First-principles data

formula  symmetry  case  method  remark  result
bixbyite indium oxide  Ia-3  technetium on the indium site (TcIn), indium site having 6 oxygen neighbours, mean distance 2.19 Å, excess of spin-up over spin-down worth 1 μB at charge +3 and 2 μB at charge +2  HSE06 hybrid DFT  such energies were too low in their lab check  E_em for electron capture at q = +3 (vertical, if radiative) 0.76 eV
splitting of surface-bound MoOCl4 into adsorbed MoOCl3 and one chlorine adatom on the silicon-terminated (112) face of tetragonal MoSi2 precovered with 7.3 hydrogen atoms per square nanometer  -  lateral cell area: 1.24 nm²  optB88-vdW//rev-vdW-DF2  the same calculation in rev-vdW-DF2 missed its lab check on clean surfaces' barriers; the saddle has no imaginary mode on a rigid slab; the surface itself rearranges; the layer rearranges into a higher form than its reference, and a lower one may exist; any barrier to entering the layer is left out  transition-state energy relative to the gas-phase reactant -2.05 eV
heavily doped ZnTe (F-43m) with 1.56% substitution of Zn by Ga ([Ga] = 2.8×10²⁰ cm⁻³)  -  neutral dopants in a periodic supercell, lattice constants fixed at the undoped r2SCAN+rVV10 values, without SOC  TASK on r2SCAN geometries  not checked against measurements  calculated mean energy of the minority-spin Ga s level in the gap (above the valence band edge) 2.45 eV; calculated bottom of the minority-spin Ga s level in the gap (above the valence band edge) 2.22 eV; calculated top of the minority-spin Ga s level in the gap (above the valence band edge) 2.50 eV; filling of the minority-spin Ga s level in the gap 0.0 %; share on Ga of the minority-spin Ga s level in the gap 34 %
vanadium adatom on aluminum (100)  -  -  transition-state theory on PBEsol with r2SCAN+rVV10's prefactor  the same calculation in r2SCAN+rVV10 missed its lab check on barriers; the prefactor is assumed, and may be tenfold off  adatom-surface atom exchange rate per path at 25 °C 1.1e+10 s⁻¹; adatom-surface atom exchange rate per path at 100 °C 3.6e+10 s⁻¹; adatom-surface atom exchange rate per path at 250 °C 1.4e+11 s⁻¹
Pt GB diffusion in fcc Cu (along the Σ3(111)[1-10] STGB)  -  -  DFT (PBEsol)  the same calculation in r2SCAN missed its lab check  energy barrier for migration along [1-10] of the pair formed by Pt on a Cu site and a Cu vacancy 1.12 eV; energy barrier for migration along [11-2] of the pair formed by Pt on a Cu site and a Cu vacancy 1.12 eV
hydroxylated anatase TiO2(001), with 4.7 terminal OH per nm²  -  reaction O-H* + O-Ti(OtBu)3* → (O)2Ti(OtBu)2* + tBuOH (later ligand exchange; following O-H* + Ti(OtBu)4 → O-Ti(OtBu)3* + tBuOH; the grafted Ti is bonded to one O and one OH of the surface), 1.28 nm² cell  r2SCAN+rVV10  -  transition-state interatomic distance of the H–O bond made in the reaction 1.20 Å; TS bond length of the O–H bond that is cleaved 1.21 Å; TS bond length of the Ti–O bond that is cleaved 1.98 Å; lower bound on the TS imaginary frequency 482 cm⁻¹
F/AlN(0001) at θ = 0.75 F per surface Al  -  C atom (bonded to H and 2 C; C-C 1.41 Å; one of 4 alike) of intact adsorbed aniline, surface coverage 1.00 nm⁻²  r2SCAN on r2SCAN+rVV10 geometries  the slab has an unscreened polarization field; a bond of the surface opens  Bader atomic charge q(C) in the electronic ground state -0.31 e; net Bader charge of the core-ionized carbon atom, core-hole charge included -1.38 e; number of electrons gained by the adsorbate on core-hole formation from Bader analysis, which overestimates the charge transfer 0.19
gas-phase ligand exchange Ir(Me-amd)(CO)2 + SiH2Cl2 → IrCl(CO)2 + SiH2ClN(C(CH3)(NCH3))(CH3)  -  Me-amd: N,N'-dimethylacetamidinate  PW6B95-D3(BJ)//ωB97X-D3(BJ)  not checked against measurements; the saddle lies below the separated products  singlet TS enthalpy relative to isolated reactants (T = 298 K) 41.7 kJ/mol
the gas-phase reaction CoCp2 + SiF(OSiH3)3 → CoCpF + Si(OSiH3)3(cyclo[CHCHCHCHCH])  -  second reactant: a molecular model of a fluoride; surface modeled: silica  ωB97X-D3(BJ)  -  298 K reaction entropy at 1 bar 36.9 J/(mol K); ΣZPE(products) − ΣZPE(reactants) -2.0 kJ/mol
O at the Ir(111)/TiN(111) coincidence interface with N-terminated TiN  -  one impurity atom per 1.02 nm², near-coincidence match of 16:13 surface cells, in-plane rotation 13.9°, misfit accommodated by straining TiN 0.8% and 0.8%  RPBE  the same calculation in r2SCAN missed its lab check; an idealized interface, with no sites tried inside the TiN  change in Griffith work of interfacial separation per solute atom (Rice-Wang, negative if embrittling), solute on the TiN fracture surface -0.77 eV
diamond (carbon)  -  vacancy-nitrogen pair (VC–NC), total magnetic moment 0 μB for q = +1 and 1 μB for q = 0  HISS  may be a broken-symmetry spin state; such values missed their lab check  E_em for electron capture at q = +1 (vertical, if radiative) 5.13 eV; vertical excitation energy from the defect level to the CBM, initial charge state 0 5.38 eV; E_em^vert (h⁺ capture, initial q = 0) 0.64 eV; E_opt (vertical), hole photoionization to the valence band from charge +1 0.89 eV
Al3Ni2  P-3m1  vanadium on the aluminum site, most favorable crystallographically distinct site  PBEsol on r2SCAN geometries  not checked against measurements  V impurity formation energy, referenced to bulk V and bulk Al 1.69 eV